Crystal; Symmetry; System; Method; Remark; Result
Ti2In5; -; (100)-cut slab, about 10 Å thick, with Cd for the outermost In; r2SCAN meta-GGA; doubtful; density of states within about 0.2 eV of the Fermi level 0.662 states/eV per atom
ScMnF5; C2/c; antimony on the manganese site (SbMn), 1 in 4; DFT-LDA; -; "net spin moment of the cell 16 μB; largest spin moment on one atom 4.866 μB"
Ti4Pt2Si3Ge; Amm2; -; rev-vdW-DF2; doubtful: it includes the strain energy of another functional's geometry; formation energy -0.80 eV per atom
(010) Tl5BiSe4 surface; C2/m; 8.6 Å film; optB88-vdW; doubtful: it includes the strain energy of another functional's geometry; surface energy 0.40 J/m²
YIrGe; Pnma; neutral Ir vacancy, 24-atom cell; HSE06 hybrid DFT; -; density of states within about 0.4 eV of the Fermi level 0.332 states/eV per atom
TiVRhGa; F-43m; (110) surface, 8.6 Å film; r2SCAN meta-GGA; -; magnetic moment 0.75 μB per atom
ordered Hf0.2Zr0.8Se2; C2/m; isolated sheet, 1 layer; r2SCAN+D3(BJ)-ATM; -; cleavage energy 0.28 J/m²
Ca2Zn2SiGe; P-6m2; neutral germanium vacancy (VGe), 24-atom cell; r2SCAN+SOC; -; density of states within about 0.4 eV of the Fermi level 0.330 states/eV per atom
(10-10) Ti2Co3Ge surface; P63/mmc; 4.2 Å film; HISS; doubtful: it includes the strain energy of another functional's geometry; surface energy 2.76 J/m²
TaMoNb4W10; Amm2; -; PET-OMat-S (machine-learned potential); -; volume 16.7 Å³ per atom
titanite-type CaGe2O5; C2/c; Ga substituting for Ge (6-fold site), 1 in 8; MACE-MPA-0+D3(BJ) (machine-learned potential); -; substitution energy 0.77 eV
Sc2Cu2Sn; P4/mbm; -; DFT (PBEsol); -; "density of states within about 0.2 eV of the Fermi level 0.475 states/eV per atom; shear modulus (Hill average) 54.27 GPa; Young's modulus (Hill average) 137.7 GPa; elastic constant C11 171.7 GPa; elastic constant C12 62.18 GPa; elastic constant C13 75.20 GPa"
SrIr2Zn; R-3m; Fe substituting for Ir, 1 in 16; PBEsol+DMFT; -; "largest lasting moment of a d shell in the paramagnet 2.211 μB; largest instantaneous moment of a d shell 2.479 μB"
(001) Ca3FeN3 surface; Cmcm; 9.9 Å film; DFT (PBEsol); -; magnetic moment 0.37 μB per atom
(110) Sc2IrCo surface; Fm-3m; 8.9 Å film; HSE06 hybrid DFT; -; theoretical band gap 0.00 eV
CuTiGe; I4/mmm; -; DFT (PBEsol); -; formation energy -0.52 eV per atom
Sb4STe5; C2/m; -; HLE16; -; hole mass (harmonic mean over directions) 0.148 m_e
PtNi2Ga; I-4m2; (100) surface, 7.5 Å film; HSE06 hybrid DFT; -; work function 4.84 eV
La3Zn2Sn2; Immm; neutral O interstitial, 35-atom cell; r2SCAN meta-GGA; -; largest shift of a host atom 0.254 Å
BaPd2Ga; P63/mmc; -; DFT (PBEsol); -; theoretical band gap 0.00 eV
Nb2CrCo; P4/mmm; -; HISS; -; density of states within about 0.4 eV of the Fermi level 0.538 states/eV per atom
L12 VRh3; -; sodium on the vanadium site (Na(V)), 1 in 8; r2SCAN meta-GGA; -; density of states within about 0.4 eV of the Fermi level 0.751 states/eV per atom
CuZnTe2; P3m1; -; SevenNet-0 (machine-learned potential); -; volume 27.8 Å³ per atom
Fr2NbSeBr5; I4mm; -; DFT (PBEsol); -; formation energy -1.39 eV per atom